AsCdIZn [R3m], under biaxial strain of -3% in the (0001) plane | DFT (LDA) | softest optical mode frequency at q = 0 (negative if unstable) 29.83 1/cm
ordered Sc₀.₂₅In₀.₂₅Al₀.₅N [Ama2] | DFT-PBEsol | volume 12.5 Å³/atom
Ba₂BiS₆Sb [Fm3̄m] | DFT-PBEsol (remark: doubtful: it includes the strain energy of another functional's geometry) | heat of formation -0.86 eV atom⁻¹
FeMnNi₂ [Pmmm], under biaxial strain of +2.4% in the (001) plane | DFT-PBEsol (remark: not the ground state) | volume 11.0 Å³/atom